{"formula": "a free-standing (100) film of 6 cation layers cut from polar orthorhombic (Pca21) Hf0.5Zr0.5O2", "case": "polar axis c, Hf and Zr in alternate planes, 1×2 cell, bare, doped with 1 N for O and 1 F for O per 51 Å² cell, dopants in the middle layers", "xc": "r2SCAN+rVV10", "remark": "not checked against measurements; the doped film is only metastable", "shortest distance from F to N [Å]": 3.60, "mean change in the bond vectors far from the dopants [Å]": 0.03}